First-principles data

HSE06 hybrid DFT run on (010) Sr2PdO3 surface (space group Immm, no. 71), 7.9 Å film finished: calculated smallest direct gap = 1.533 eV